Computed values

PBE gives Mn3Fe3Pb2 (P-6m2) a net magnetization of 1.4 μB/atom.
PBE predicts that tetragonal Cd1 Mn1 Se2 (I4$_1$/amd) has a net magnetization of 0.0 μB/atom.
PBE gives orthorhombic Cl3 P3 Sb2 V2 (Pmm2) a net magnetization of 0.4 μB/atom.
PBE+U gives triclinic Cr1 I6 K2 O18 (P$\bar{1}$) a net magnetization of 0.1 μB/atom.
PBE+U predicts that tetragonal Ba2 Mn1 O6 Te1 (I4/mmm) has a net magnetization of 0.0 μB/atom.
rSCAN predicts that orthorhombic N3 V1 W2 (Immm) (remark: not the ground state) has a net magnetization of 0.4 μB/atom.
revTPSS gives hexagonal manganese monoarsenide (P6$_3$/mmc) a net magnetization of 1.4 μB/atom. In experiments on it, the saturation moment per atom is 1.7 μB (NiAs type, extrapolated to 0 K, magnetization).
PBE gives tetragonal Co7 Fe1 (P4/mmm) a net magnetization of 1.8 μB/atom.